Calculated properties

Compound  Symmetry  Case  Functional  Remark  Result
KRh2Sb2  I4/mmm, No. 139  -  r²SCAN+rVV10  -  magnetization M 0.00 μB/atom
RbLi2Sb  Fm-3m, No. 225  -  r²SCAN+rVV10  -  cell volume per atom 25.0 Å^3/atom
rhombohedral BiAlO3  -  -  r²SCAN+rVV10  -  magnetization M 0.00 μB/atom
OsAl  Pm-3m, No. 221  (100) face  DFT-r2SCAN  -  E_surf 2.91 J m-2
Ca4P6N12Se  I-43m, No. 217  -  DFT-r2SCAN  -  magnetization M 0.00 μB/atom
Tl2AlSe2Br  I-4m2, No. 119  -  HSE06+D3  -  enthalpy of formation -0.81 eV/atom
TlSbF6  R-3, No. 148  -  optB86b-vdW  -  theoretical density 5.60 g/cm³; decomposition energy (negative if stable) -159 meV per atom
MAB phase Mo2AlB2  Cmmm, No. 65  -  r²SCAN+rVV10  -  cell volume per atom 11.0 Å^3/atom
YAlS3  Pnma, No. 62  -  DFT-HSE06  -  computed electronic band gap 3.20 eV
magnesium-doped AlN with a dopant concentration of 10^16 cm⁻³, annealed at 800 °C after growth at 1100 °C, an anion share of 0.8 and a hydrogen partial pressure of 10^−1 bar  -  -  Ours   (r²SCAN)  hydrogen from H2 or its compound with the anion, whichever gives it the lower chemical potential  EF (T = 300 K) 0.282 eV; dopant supersaturation -1.10 eV
NdAl3C3  P63/mmc  -  DFT-r2SCAN  -  cell volume per atom 13.2 Å^3/atom
AcSBr  Pnma  -  r²SCAN+rVV10  -  magnetization M 0.00 μB/atom